TiIrPdCu [F-43m] | rev-vdW-DF2 | electronic DOS in a window of about ±0.2 eV centered on the Fermi energy: 0.328 states/eV per atom | Fermi velocity averaged over the Fermi surface: 3.886 10⁵ m/s
Rb2AgRhCl6 [Fm-3m], (110) surface, 14.0 Å film | hybrid DFT (HSE06) | calculated VBM–CBM gap: 1.8 eV